SnGe7 (Amm2), neutral Sn vacancy, 32-atom cell
functional: r2SCAN+rVV10
density of states within about 0.4 eV of the Fermi energy: 0.165 states/eV per atom

AgInTe2 (R-3m), neutral Te-on-Ag antisite, 28-atom cell
functional: DFT (PBEsol)
density of states within about 0.4 eV of the Fermi energy: 0.441 states/eV per atom